Calculated properties

According to DFT-HSE06, NaGeSb in P63mc (-1% biaxial strain in the (0001) plane) has a volume of 27.6 Å³/atom.
At the BEEF-vdW level, Ba2Ag5SbSe5S in Cm shows a volume of 26.8 Å³/atom.